| Compound | Symmetry | Case | Functional | Remark | Result |
|---|---|---|---|---|---|
| S substituting for Cu at the metastable form of the coincidence interface of Al-terminated θ-CuAl2(001) with Ta-terminated WC-type TaN(0001) | - | solute in place of Cu, 3.2 Å away from the interface plane, areal density one solute per 1.08 nm², 3:15 cell matching, rotation angle 15°, TaN in-plane strains of 0.1% and -3.7% | r2SCAN | not checked against measurements; an idealized interface, with no sites tried inside the TaN; the clean interface may be only metastable; the solute relaxes over 1 Å off that site | E_seg vs. substitutional solute in bulk CuAl₂ (E_seg < 0: segregation favored) -1.45 eV |
| wurtzite GaN | P6₃mc, no. 186 | N self-interstitial, charge 0, spin 1/2, about Cs symmetry, nucleus: N with 4 Ga at 1.92 to 1.97 Å, 3.77 Å from the atom with the most spin, mean of 2 alike | DD-PBE0 on HSE06 geometries | - | isotropic hyperfine parameter A_iso of ¹⁴N 5.11 MHz; dipolar hyperfine coupling T of ¹⁴N (A∥ = A_iso + 2T) 1.37 MHz; e²Qq/h (¹⁴N) -0.69 MHz; N↑ − N↓ in the atom's Voronoi cell 0.024 electrons |
| a free-standing (111) film of 5 cation layers cut from rhombohedral (R3) HfO2 | - | indexed on a 5.1 × 5.1 × 5.1 Å cell, with 1 × (F⁻ added on the positive face and O replaced by F on the negative face) per 44 Å² cell | one-shot HSE06 on r2SCAN+rVV10 orbitals and geometries | this method missed its lab check; it may have no barrier to the lower form; only metastable; the k-mesh can miss a band edge | ionization energy from the bulk VBM at the positive polar surface 8.70 eV; ionisation energy from the bulk band edge (polarisation's negative face) 8.15 eV |
| amorphous In-Ga mixed oxide with a molar In-to-Ga ratio of 3:1 | - | O atom (bonded to 2 In and 1 Ga at 1.84 to 2.11 Å), pristine structure from quench run 4 | LAK on r2SCAN geometries | such values missed their lab check; a learned potential made the glass | electric quadrupole coupling constant C_Q of the O-17 nucleus 4.17 MHz |
| polar Pca2₁ phase of Hf₀.₅Zr₀.₅O₂ with 6.25 cat.% Sc and compensating vacancies on 1.56% of O sites | - | (111) film, 0% biaxial strain, Hf₁₅Zr₁₅Sc₂O₆₃ SQS cell, single domain, axis 1 = long axis, axis 3 ∥ P (fluorite reference) | r2SCAN+rVV10 | not checked against measurements | substrate-clamped piezoelectric constant d33,f in the out-of-plane direction -1.53 pm/V |
| Zn/Hf co-substituted wurtzite AlN with cation-site fractions of 4.17% Zn and 4.17% Hf | - | no applied stress, one SQS realization with cell contents Al₄₄Zn₂Hf₂N₄₈ | LDA | the same calculation in r2SCAN+rVV10 missed its lab check | high-frequency dielectric constant perpendicular to the c axis 4.67; high-frequency dielectric constant parallel to the c axis 4.93 |
| the gas-phase dissociation GaBr3(OMe2) → GaBr3 + Me2O | - | - | B2GP-PLYP-D3(BJ)//ωB97X-D3(BJ) | not checked against measurements | energy required to break the bond at T = 0 K 1.04 eV |
| TiN (100), bare | - | CF3COOH adsorbed, 1.16 nm² periodic slab, gas held at 10 Pa | transition-state theory on optB88-vdW//r2SCAN+rVV10 | not checked against measurements | common logarithm of the fraction of sites occupied by the intact molecule at equilibrium at 250 °C, disregarding reactions -0.3 |
| amorphous Ga-Zn oxide (Ga:Zn = 1:2) | - | Ga atom (bonded to 4 O; 2.88 Å from the defect) at interstitial H (charge -1; as H on metal; nearest metals Ga at 1.6 Å, Zn at 1.8 Å, Zn at 2.8 Å, Ga at 2.9 Å and Ga at 2.9 Å) | r2SCAN | such values missed their lab check; a learned potential made the glass; usually not the lowest form at this charge; the sign means little, as η is near 1 | C_Q (e²qQ/h) of ⁷¹Ga 10.9 MHz; EFG tensor asymmetry 0.97 |
| bare RuAl(110) | - | C atom (in CH3; bonded to 3 H, and to 2 Ru of the surface) of reacted GaMe3 (split into CH3Ga (on Ru), CH3 (on Ru) and CH3 (on Al and Ru)), coverage 1.00 per nm² | r2SCAN+rVV10 | other products may be lower | shortest C-H bond distance 1.09 Å; longest C–H bond length 1.18 Å; shortest adsorbate–surface C–Ru distance 2.21 Å; d_max(C–Ru) to the surface 2.35 Å; vertical position with respect to the top non-H surface atom prior to adsorption 1.9 Å |
| Ir(111) with a quarter monolayer of O adsorbed at fcc hollows in a (2×2) pattern | - | intact adsorbed MgCp2, 0.98 nm⁻² coverage | r2SCAN on r2SCAN+rVV10 geometries | partly dissociated, with a bond stretched by over 18% | work function of the adsorbate-covered surface 4.11 eV |
| SiO₂/4H-SiC(11-20) | - | Si atom (bonded to 4 O at 1.58 to 1.62 Å; 3.8 Å from the defect's centre; 3.3 Å into the amorphous SiO2 from the interface) at interstitial C (charge +2; 3.9 Å into the amorphous SiO2 from the interface) in a stack | HSE06 | one small model of the interface; includes a wider rearrangement of the stack; not converged with the cell's size | q_Si (IAO, ground state) 1.86 e |
| CH₄/cubic TaN(100) adsorption system (bare surface, distorted) | - | molecularly adsorbed at 0.65 per nm² | r2SCAN+rVV10 | the thin slab distorts; the surface is metastable, as it has a lower form | shortest bond from adsorbate H to surface Ta 2.58 Å; largest change in C-H bond length on adsorption 0.007 Å |
| the reaction NH* → H* + N* on Rh(111) precovered with 7.9 NH per nm² | - | 1.01 nm² cell | r2SCAN+rVV10//rev-vdW-DF2 | the same calculation in rev-vdW-DF2 missed its lab check on clean surfaces' barriers; the layer rearranges into a higher form than its reference, and a lower one may exist; the slab's lower magnetic state isn't used | Ea from the adsorbed reactant 1.23 eV; Ea,rev (from separately adsorbed products) 0.99 eV; change in transition-state energy from the clean surface, with both energies relative to the gas 1.45 eV |
| free-standing (011) slab of polar orthorhombic (Pca21) ZrO₂ with 8 cation layers | - | c-axis polarization, 3 NH₃ added to each side of the slab, in-plane cell area 38 Å² | one-shot HSE06 on r2SCAN+rVV10 orbitals and geometries | not checked against measurements | bulk energy difference ΔE, parent phase minus monoclinic (P21/c) phase 62.4 meV per cation |
| HCO adsorbed on Ru(0001) in the presence of 1.3 preadsorbed ethylbenzene molecules per nm² | - | 1.59 nm² cell, PhEt: ethylbenzene | rev-vdW-DF2 | this method missed its lab check on clean surfaces; an adsorbed state may be short-lived | formation energy referenced to gas-phase CH₄, H₂O and H₂ 1.00 eV |
| the gas-phase ion-pair formation e⁻ + SbOBr → SbO⁺ + Br⁻ + e⁻ | - | - | PBE0-D3(BJ)//ωB97X-D3(BJ) | not checked against measurements | thermodynamic threshold (T = 0 K) 7.85 eV |
| a (001) superlattice of perovskite SrTiO3 and BaZrO3 | - | 3 and 1 cation planes in turn, stress-free | HSE06 on r2SCAN+rVV10 geometries | not checked against measurements | formation energy relative to 0.75 perovskite SrTiO₃ + 0.25 perovskite BaZrO₃ 114.3 meV per formula unit |
| zinc-blende InP | F-43m | vacancy of In, net spin 1 μB at charge 0 and 2 μB at charge -1, in a metastable form at charge 0 | HISS | the same atoms are lower as another defect; may be a broken-symmetry spin state; the spin is unsure; such values missed their lab check | ΔE_rel at q = 0, initial geometry q = -1 0.43 eV; Huang-Rhys parameter for charge state 0, from the relaxed geometry of charge state -1 32; effective vibrational quantum ħΩ at charge 0 along the generalized coordinate Q between charge states 0 and -1 13 meV; ΔE_rel at q = -1, initial geometry q = 0 0.49 eV; Huang-Rhys parameter for charge state -1, from the relaxed geometry of charge state 0 35; effective vibrational quantum ħΩ at charge -1 along the generalized coordinate Q between charge states 0 and -1 13 meV |
| hexagonal BN | - | Re substitutional on B | HSE06 | - | shortest Re–N separation, defect charge +2 1.84 Å; off-centre displacement of the Re atom at charge +2 1.12 Å; shortest Re–N separation, defect charge +1 1.87 Å; off-centre displacement of the Re atom at charge +1 1.22 Å; shortest Re–N separation, defect charge 0 1.91 Å; off-centre displacement of the Re atom at charge 0 1.36 Å |
| hydroxylated anatase TiO2(001), with 4.7 terminal OH per nm² | - | surface O atom (bonded to Ti; accepting an H bond from N, accepting 2 H bonds from O; 0.3 Å below the adsorbate-free surface's top heavy atom) beside reacted SiMe3(NMe2) (turned into C5H16NSi (with H from the slab, with no bond to the surface)), coverage 0.78 per nm² | PBEsol ΔSCF on r2SCAN+rVV10 geometries | its lab check passed, but had no case like this; the real surface's full reconstruction is left out; other products may be lower | BE(O 1s) relative to E_vac of the surface prior to adsorption (single-line experimental calibration) 535.47 eV; O 1s binding energy shift relative to the substrate peak -0.22 eV |
| reaction of HF with SiCl₂(OH)₂ in water to give HCl and SiFCl(OH)₂ | - | 1 mol dm⁻³ in pure water, undissociated forms, no explicit solvent | LC-ωPBE-D3(BJ)/SMD//B3LYP-D4 | checked against only a few measurements; the continuum hydrates HF too weakly | ΔrG(25 °C) -41.6 kJ/mol |
| *AlCl₂I → *AlCl₂ + *I on the Al/Sc-terminated Al₃Sc(111) facet | - | - | r2SCAN+rVV10//rev-vdW-DF2 | this method puts whole depositions too far uphill | ΔEr (each adsorbed species calculated separately) -0.17 eV |
| gas-phase dissociative electron attachment e⁻ + AlH3(NMe3) → AlH2(NMe3) + H⁻ | - | - | CCSD(T)//ωB97X-D3(BJ) | not checked against measurements | thermodynamic threshold (T = 0 K) 3.04 eV |